Within r²SCAN, a (112)-oriented Nb3W surface (P4/mmm) is found to have a surface formation energy of 2.7 J m⁻². Within r²SCAN, LiNi2Si (Fm-3m) is found to have a density ρ of 6.14 g/cm^3, an E_hull (compound itself excluded from the hull) of -47 meV/atom, a cohesive energy (E_coh) of 4.36 eV/atom and a DOS(EF) of 0.54 per eV per atom. β-GaO(OH) (Pmn21) was studied in HSE06, where its calculated energy band gap equals 5.3 eV. In experiments on GaO(OH) (α, orthorhombic, Pnma), the optical gap is 5.27 eV (direct allowed, sol-gel film on quartz annealed at 300 C, UV-VIS absorption). Ba2CdTaO6 (Fm-3m) was studied in r2SCAN+rVV10, where its calculated energy band gap equals 0.0 eV. Within HSE06 with spin-orbit coupling where it matters, at 300 K, Y3InN4 (I4/mmm) is found to have a valence-band DOS effective mass md* from HSE06 of 1.70 m_0. YMg3Hf12C4N12 (Fmm2) was studied in r2SCAN, from the optical spectrum, where its ħω_p (Drude) equals 4.46 eV. Within r2SCAN+rVV10, HgTe4 (P3121) is found to have a calculated energy band gap of 0.9 eV. LiIn2 (Immm) was studied in r²SCAN, where its E_f equals -0.2 eV/atom. RhPS (P213) was studied in r2SCAN+rVV10, where its density ρ equals 6.11 g/cm^3, its E_hull (compound itself excluded from the hull) equals 17 meV/atom and its cohesive energy (E_coh) equals 5.02 eV/atom. As measured, RhPS (pyrite type) has a density of 6.14 g/cm³ (298 K, X-ray density). Within r²SCAN, Rb4Zn6Ga4SnBi12 (I-43m) (no spin) is found to have a density ρ of 7.15 g/cm^3 and a cohesive energy (E_coh) of 2.17 eV/atom. CuCdPt2O6 (Cmmm) (temperature: 300) was studied in r2SCAN+U, where its four-phonon contribution to the total scattering rate of heat-carrying phonons at 300 K (BTE, r2SCAN+U) equals 6.2 % and its r2SCAN+U BTE phonon MFP at 50% thermal conductivity accumulation at 300 K equals 130.6 nm. Lu2Sn2O7 (P41212) was studied in a calculation of effective masses (r2SCAN on HSE06's structure, without spin-orbit coupling), where its vertical energy spacing from the valence band edge to the next band below equals 0.00 eV.